Computed values

crystal & symmetry & theory & elastic constant C44 [GPa] & Poisson's ratio (Hill average) & longitudinal speed of sound in a polycrystal [km/s] & transverse speed of sound in a polycrystal [km/s] & elastic Debye temperature [K] \\
\hline
tetragonal AlCoGe & P4/nmm, No. 129 & PET-OMat-S (machine-learned potential) & 55.11 & 0.281 & 5.741 & 3.166 & 432.6 \\